We ran r2SCAN on Na₃Sc₇Zr₃S₁₅ [#8] and found that its calculated density is 3.27 g/cc, its ΔE vs. competing phases is 66 meV atom⁻¹, its cohesive energy is 5.30 eV/atom and its density of states at the Fermi level is 0.24 per eV per atom.